Computed values

crystal & system & functional & remark & result \\
\hline
amorphous SiO2 with 4.1 OH per nm² & reaction O-H* + O-Ta(OEt)4* → (O)2Ta(OEt)3* + EtOH (later ligand exchange; following O-H* + Ta(OEt)5 → O-Ta(OEt)4* + EtOH; the grafted Ta is bonded to one O and one OH of the surface), 1.45 nm² cell & RPBE//r²SCAN+rVV10 & r2SCAN+rVV10 missed its lab check on barriers; one patch of a glass that a learned potential made & activation barrier 0.62 eV; reverse barrier (from the adsorbed products) 0.63 eV; overall barrier (largest rise from any state to a later one, desorption included) 0.62 eV \\
H-terminated Ge(001)-(2×1) except at the reaction site & reaction PH2* + H* → PH* + H2(g) (elimination from an adsorbed fragment; the group's H leaves with the other site's H) at the two atoms of one dimer (Ge-PH2 and Ge-H), slab model with a 2.56 nm² lateral cell & HSE06-D3(BJ)//r²SCAN+rVV10 & not checked against measurements & activation barrier 2.13 eV; overall barrier (largest rise from any state to a later one, desorption included) 2.13 eV \\